First-principles data

hexagonal Ca3GaN3 in #176, temperature: 600 K
functional: r2SCAN
lattice contribution to the thermal conductivity: 3.7 W/(m·K)
isotopically pure lattice thermal conductivity: 3.8 W/(m·K)
lattice thermal conductivity at a crystallite size of 100 nm: 2.7 W/(m·K)
phonon thermal diffusivity Dph: 1.5 mm²/s
isochoric heat capacity per unit volume: 2.45 MJ/(m³ K)
anharmonic phonon linewidth as a percentage of phonon frequency (weighted by heat capacity): 3.5